Calculated properties

an extra Au atom in amorphous Cu50Zr50, relaxed from the largest voids, mean over sites by DFT-r2SCAN (remark: a learned potential made the glass) -> q_Bader(Au) at the lowest-barrier saddle point -1.74 e, VB(Au) at the TS of the lowest-Ea hop 25.8 Å^3, Au magnetic moment at the saddle point of the easiest hop 0 μB, NN distance of Au (saddle point, lowest-barrier hop) 2.57 Å
ScAl (Pm-3m), Au on Sc's site by DFT-r2SCAN -> Bader charge on Au -2.16 e, local magnetic moment on Au 0 μB, relaxation volume ΔV_rel -4.6 Å^3, closest Au-Al contact 2.76 Å, closest Au-Sc contact 3.34 Å
WC (tungsten monocarbide) (P-6m2, hexagonal), Au_C by DFT-r2SCAN -> Bader charge on Au -0.76 e, local magnetic moment on Au 0 μB, relaxation volume ΔV_rel 17.2 Å^3, closest Au-W contact 2.41 Å, closest Au-C contact 2.85 Å
MoC (P-6m2), Au migration by the vacancy mechanism, on Mo's site, paired with a vacancy of Mo by DFT-r2SCAN -> q_Bader(Au) at the transition state 0.02 e, magnetic moment of Au at the transition state 0 μB, transition-state relaxation volume 2.6 Å^3, shortest Au-C interatomic distance at the saddle point 2.13 Å, shortest Au-Mo interatomic distance at the saddle point 2.55 Å
Ti2AlN (P63/mmc, hexagonal), vacancy-assisted Au migration, on Al's site, paired with a vacancy of Al by DFT-r2SCAN -> net atomic charge of Au from Bader analysis, lowest-energy state -2.15 e, Au magnetic moment in the lowest-energy configuration 0.02 μB, ΔV_rel (ground state) 1.5 Å^3, minimum Au-Ti distance in the ground state 2.84 Å, minimum Au-Al distance in the ground state 2.89 Å
interstitial Au in amorphous NbN, relaxed from the largest voids, mean over sites by DFT-r2SCAN (remark: a learned potential made the glass) -> net atomic charge of Au at its resting site from Bader analysis -0.72 e, volume of the Bader basin of Au at its resting site 21.8 Å^3, magnetic moment of Au at its equilibrium site 0 μB, nearest-neighbor distance of Au in the relaxed structure 2.45 Å